PBEsol gives SrLuCo4Ge4 (Cmmm) a formation energy of -0.52 eV per atom.

r2SCAN predicts that Hf2ZrAu3Ag3Zn3 (Imm2) has a formation energy of -0.28 eV per atom.

PBEsol predicts that MgCdZnTe3 (Cm) has a formation energy of -0.53 eV per atom.

r²SCAN+SOC gives BaCaCu2Si2 (P-3m1) a formation energy of -0.36 eV per atom.

LDA gives LaCuSeTe (R-3m) (remark: doubtful: it includes the strain energy of another functional's geometry) a formation energy of -1.07 eV per atom.

HSE06 predicts that MnAu2 (I4/mmm) has a formation energy of -0.34 eV per atom.

r²SCAN+SOC gives ScInF4 (C2/c) (remark: doubtful: it includes the strain energy of another functional's geometry) a formation energy of -3.45 eV per atom.

r2SCAN gives ordered GaP0.4As0.6 (Imm2) a formation energy of -0.48 eV per atom.